Compound & Case & Theory & Remark & Result \\
\hline
α-cristobalite SiO2(101) surface with 4.9 single silanol groups per nm² & C atom (in C4H14HfN3; bonded to 3 H and N; one of 4 alike) of the adsorbed product of the step O-Hf(C5H5)(NMe2)2* + NH3 → O-Hf(NH2)(NMe2)2* + CpH (earlier: HfCp(NMe2)3 binds at O-H and loses NMe2 as HNMe2), θ = 0.61 nm⁻² & HSE06 ΔSCF on r2SCAN+rVV10 geometries & not checked against measurements; the product may have lower forms & C 1s core-level shift (CLS) from the C site with 3 H and one N as bonded neighbors in gas-phase Hf(C5H5)(NMe2)3 0.10 eV \\
(2×1)-reconstructed Si(100) surface with each dimer atom capped by one H & C atom (in C4F5; bonded to 2 C and F) of reacted hexafluorobutadiene (split into C4F5 (on Si) and F (on Si)), θ = 0.85 nm⁻² & HSE06 ΔSCF on r2SCAN+rVV10 geometries & its lab check passed, but had no case like this; other products may be lower & EB(C 1s) (adsorbate-free surface E_vac = 0, calibrated to one experimental line) 292.21 eV \\
aqueous [BiF(H2O)7]²⁺ ion & snub disphenoid, spin singlet & B3LYP-D4/C-PCM with 12 explicit outer waters & - & average Bi–F bond length 2.307 Å; mean bismuth–oxygen distance for inner-sphere water ligands 2.556 Å; nHB donated to outer-shell waters 13; no. of H-bonds accepted from outer H₂O 5 \\
bare Mo(110) slab & reaction Si(OH)(OtBu)3 → C12H27O4Si* + H* (by O-H scission; Si(OH)(OtBu)3 = tris(tert-butoxy)(hydroxy)silane), 1.12 nm² of surface per supercell & rev-vdW-DF2//r2SCAN+rVV10 & r2SCAN+rVV10 missed its lab check on barriers; crowded by its periodic images; the adsorbed molecule has a nearly broken bond & barrier height measured from the adsorbed state 0.30 eV \\
reduced-density amorphous InGaZnO4 (ρ = 5.53 g cm⁻³) & Zn atom (bonded to 4 O; 3.16 Å from the defect) at an O vacancy (charge +2; the missing O was bonded to 1 Ga and 2 Zn; nearest metals Zn at 2.3 Å, Ga at 2.3 Å, Ga at 3.0 Å, Zn at 3.2 Å and Ga at 3.8 Å) & r2SCAN meta-GGA & not checked against measurements; a learned potential made the glass; includes a lasting rearrangement of the glass; without the cell's charged background, about 0.2 eV higher per unit of positive charge; with the core hole its sign may differ & initial-state Zn 1s core-level binding energy shift relative to the Zn average in the defect-free film 0.17 eV; initial-state Zn 1s core-level shift (CLS) from the same atom's binding energy in the pristine structure 0.44 eV \\
NH2 at an selenium site in freestanding monolayer 2H-MoSe2 & - & r2SCAN+rVV10 & a lower bound, as the guest's own compounds aren't counted; not checked against measurements & charge-neutral formation energy, Mo-rich limit, with N2 and H2 molecules as the N and H references 0.08 eV; charge-neutral formation energy, Se-rich limit, with N2 and H2 molecules as the N and H references 1.11 eV \\
hydroxylated α-Al2O3(0001) surface with 15.3 bridging OH groups per nm² & ordered monolayer of the silanetriol C4H12O3Si (O-H* + R-Si(OH)3 → O-Si(OH)2R* + H2O, R = butyl), molecular coverage 3.41 nm⁻², 2 per periodic cell & r2SCAN+rVV10 on rev-vdW-DF2 geometries & not checked against measurements; the silanes aren't cross-linked & ΔE_rxn per molecule (vs uncoated surface + gas, negative if favourable) -0.77 eV \\
(111)-oriented SrTiO3/BaTiO3 perovskite superlattice & 2 and 2 cation planes in turn, stress-free, space group Cm, pseudocubic axes a ≤ b ≤ c & DFT (PBEsol) & not checked against measurements & a-axis lattice constant 3.939 Å; b lattice parameter 3.940 Å; cell length c 3.945 Å; volume per formula unit 61.23 Å^3; mean metal–anion–metal bridging angle between octahedra 173.8 degrees; maximum lattice angle deviation from 90° 0.2 degrees \\
Co(0001) (clean surface) & surface Co atom (bonded to 2 H and 9 Co; 0.1 Å above the adsorbate-free surface's top heavy atom) beside reacted Si2H6 (split into H4Si2 (on Co) and 2 × H (on Co)), θ = 1.19 nm⁻² & PBEsol ΔSCF on r2SCAN+rVV10 geometries & its lab check passed, but had no case like this; other products may be lower; about the mean of a spin-split line & XPS chemical shift of Co 2p3/2 from the substrate component -0.17 eV \\
the reaction AlCpI* → AlI* + (Cp)* on Al/Ir-terminated IrAl(110) & - & rev-vdW-DF2 & DFT didn't follow the whole path & Al–C distance in the transition state, breaking bond 3.27 Å; magnitude of the TS imaginary frequency with the slab atoms held fixed 165 cm^-1; transition-state net Bader charge of the adsorbate 0.58 e; zero-point energy contribution to the forward activation barrier -0.05 eV \\
decomposition of surface-bound cyclopentadienyl into an adsorbed CCHCHCHCH ring and one hydrogen adatom on the silicon-terminated (111) face of CoSi2 & - & harmonic transition-state theory on r2SCAN+rVV10//rev-vdW-DF2 & the same calculation in rev-vdW-DF2 missed its lab check on barriers & log10 of the rate constant of the forward reaction in s⁻¹ at 200 °C 4.9; log10 of the rate constant of the forward reaction in s⁻¹ at 300 °C 6.4; log10 of the rate constant of the forward reaction in s⁻¹ at 400 °C 7.6; log10 of the backward rate constant in site⁻¹ s⁻¹ at 300 °C and unit coverages 4.0 \\
zinc-blende BP & Mo_{B} defect, +1 charge state with 2 unpaired e⁻, excluding scattering by free carriers & HSE06 (partly with r2SCAN force constants) + T-matrix and Boltzmann transport & the same calculation in r2SCAN missed its lab check on dopants that give free carriers; leaves out scattering by the defect's spin or reorientation; from a small supercell, whose images affect the defect strongly & phonon thermal conductivity at 300 K and a defect density of 1 × 10¹⁷ cm⁻³ 530 W/m-K; lattice thermal conductivity at 300 K for a defect concentration of 1 × 10¹⁸ cm⁻³ 493 W/m-K; phonon thermal conductivity at 300 K and a defect density of 1 × 10¹⁹ cm⁻³ 346 W/m-K; kph (300 K, defect conc. 1e20 cm⁻³) 135 W/m-K \\
N dangling bond (backed by two Si) with O in place of the N near the interface of Si3N4 on Si(001) & z = 0.6 Å into amorphous Si3N4, with z = 0 at interface 2 & HSE06 hybrid DFT & one site in one model; shallow levels aren't counted & thermodynamically stable charge state across the entire band gap of Si 0.00 e \\
amorphous Ta2O5 surface with an OH density of 4.7 nm⁻² & bis(ethylcyclopentadienyl)ruthenium adsorbed on a full inhibitor layer of acetic acid (bound by AcOH + OH* → C2H3O2* + H2O; 3.9 per nm²), 1.27 nm² of surface per supercell & r2SCAN+rVV10 & not checked against measurements; one patch of a glass that a learned potential made; the slab has a lower form & molecular adsorption energy, E(surface + molecule) − E(surface) − E(molecule) -0.84 eV \\
aqueous conversion of [Sc(C3H2O4)(H2O)4]⁺ (octahedral, singlet, ligand bound by 2 carboxyl O) to [Sc(C3H2O4)(H2O)6]⁺ (square antiprismatic, singlet, ligand bound by 2 carboxyl O) & balanced by liquid water; ligand, in any protonation state: malonate & r2SCAN-D4/SMD//B3LYP-D4 with no outer waters & not checked against measurements & standard Gibbs energy difference (products − reactants) at 25 °C 19.6 kJ mol⁻¹ \\
stepped Ru(10-15) slab with one Ta-for-Ru substitution in its topmost atomic plane & - & BEEF-vdW on rescaled rev-vdW-DF2 geometries & the same calculation in rev-vdW-DF2 missed its lab check on pure metals & energy to replace one ruthenium atom with tantalum using the elemental solids as reservoirs -0.79 eV; segregation energy relative to the equivalent site 3.9 Å below the surface (negative if this site is favored) 0.12 eV \\
WSi2 thermal ALD with alternating WOCl4 and SiH2I2 pulses, WOCl4 first, on Si-terminated tetragonal WSi2(112) & doses: 10 Pa for 2 s then 100 Pa for 10 s, with 5 s purges & a mean-field microkinetic model on rev-vdW-DF2 (worse than guessing on published processes) & this model missed its lab check; some by-products' volatility is assumed; saturation is unsure, as dense layers rebuild the surface; no growth of WSi2, with solid SiO2 favoured; that may be false, as this functional puts deposition too far uphill; not yet steady & net Si atom uptake per ALD cycle at 200 °C 0.0052 atoms/nm²; net W atom uptake per ALD cycle at 200 °C 0.00 atoms/nm²; net Si atom uptake per ALD cycle at 300 °C 0.13 atoms/nm²; net W atom uptake per ALD cycle at 300 °C 0.064 atoms/nm² \\
gas-phase reaction Hf(CF3)(OMe)3 → Hf(CF3)(OMe)2 + OMe & - & a collision-limit estimate on ωB97M(2)//PBE0-D3(BJ) & not checked against measurements; a species has a lower, rearranged form & log10 of the upper-bound first-order rate constant (s⁻¹) in the high-pressure limit at 200 °C -37.6; log10 of the upper-bound first-order rate constant (s⁻¹) in the high-pressure limit at 300 °C -27.4; log10 of the upper-bound first-order rate constant (s⁻¹) in the high-pressure limit at 400 °C -20.3 \\
gas-phase dissociative ionization e⁻ + GaMeCl2 → GaCl2⁺ + CH3 + 2 e⁻ & - & CCSD(T)//ωB97X-D3(BJ) & not checked against measurements & thermochemical threshold at 0 K 11.38 eV \\
the gas-phase ion-pair formation e⁻ + Ru(acac)(cod) → Ru(acac)⁻ + cod⁺ + e⁻ & acac: acetylacetonato, cod: 1,5-cyclooctadiene & r2SCAN-D4//ωB97X-D3(BJ) & not checked against measurements & thermochemical threshold at 0 K 11.64 eV \\
CH3OH adsorbed on Al-terminated Al3Ti(110) & - & detailed balance with unit sticking on r2SCAN+rVV10//rev-vdW-DF2 & the same calculation in rev-vdW-DF2 missed its lab check on binding energies & desorption rate constant at 200 °C, log10(k/s⁻¹) 8.4; desorption rate constant at 300 °C, log10(k/s⁻¹) 9.7; desorption rate constant at 400 °C, log10(k/s⁻¹) 10.5 \\
tetragonal (P42/nmc) phase of Hf0.5Zr0.5O2 doped with Ga on 12.5% of cation sites, with 3.12% of the O sites vacant for charge compensation & Hf14Zr14Ga4O62 SQS supercell, one configuration, matched to the polar phase's (001) plane at -2% biaxial strain, own lowest-energy orientation & r2SCAN+rVV10 & the tetragonal cell is distorted, and is tetragonal only on average & density 8.098 g cm⁻³; effective polar optical phonon frequency 279 cm^-1 \\
NH2/NH-terminated amorphous Si3N4 (4.3 NH2/nm², 4.3 NH/nm²) & reaction [C11H19O2]* + Ru(EtCp)2 → EtCp* + [C11H19O2]Ru(EtCp) (Ru(EtCp)2 = bis(ethylcyclopentadienyl)ruthenium) at a full inhibitor layer of 2,2,6,6-tetramethyl-3,5-heptanedione (enol) (bound by Hthd + NH2* → C11H19O2* + NH3; 1.7 per nm²), less one molecule per cell,, 1.16 nm² of surface per supercell & r2SCAN+rVV10 & not checked against measurements; crowded by its periodic images; from a constrained structure, not a true saddle; its edge-sharing tetrahedra may be unusually reactive; one patch of a glass that a learned potential made; the reference layer relaxed to a lower form; the slab has a lower form & barrier height measured from the adsorbed state 7.55 eV \\
the reaction AlBr2* → AlBr* + Br* on Al/Sc-terminated Al3Sc(111) & - & rev-vdW-DF2 & - & Al–Br distance in the transition state, breaking bond 3.17 Å; magnitude of the TS imaginary frequency with the slab atoms held fixed 61 cm^-1; transition-state net Bader charge of the adsorbate -0.73 e; zero-point energy contribution to the forward activation barrier -0.01 eV \\